Compound; Space group; System; Theory; Remark; Surface energy γ [J/m^2]
ScBiSe3 (010) surface; P21/m; 5.9 Å slab; PET-OMAD-S (machine-learned potential); -; 0.68
HfNi2B2 (100) surface; I4/mmm; 5.1 Å slab; HSEsol; doubtful: it includes the strain energy of another functional's geometry; 3.43
NbPt3Al2 (101) surface; P4/mmm; 13.7 Å slab; r2SCAN+SOC; -; 2.02
inverse Heusler Mn2CoSb (110) surface; -; 4.2 Å slab; SCAN+rVV10; doubtful: it includes the strain energy of another functional's geometry; 1.11
CaYO2Cl (010) surface; C2/m; 3.9 Å slab; DFT-LDA; doubtful: it includes the strain energy of another functional's geometry; 0.88
MgLaPt (100) surface; P4/nmm; 4.2 Å slab; DFT (PBEsol); -; 0.80
Mg6Pt2Ag (10-11) surface; P-3m1; 7.2 Å slab; HSE06 hybrid DFT; doubtful: it includes the strain energy of another functional's geometry; 0.87
CdZn2S2Te; P3m1; (11-20) surface, 6.1 Å film; HISS; doubtful: it includes the strain energy of another functional's geometry; 0.37
HfTiB4; I-4m2; (100) surface, 6.4 Å film; SCAN; doubtful: it includes the strain energy of another functional's geometry; 3.83
La3FeGa3Ge2 (10-10) surface; P-62m; 6.2 Å slab; DFT (PBEsol); -; 1.05
Ag3Cu7 (110) surface; Pmmm; 6.1 Å slab; WC; doubtful: it includes the strain energy of another functional's geometry; 1.57
Cu2GeO3 (010) surface; Cc; 15.9 Å slab; HSE06 hybrid DFT; doubtful: the cells may differ in a second way, such as a distortion that only some of them made, so their differences needn't come from the stated change; 0.87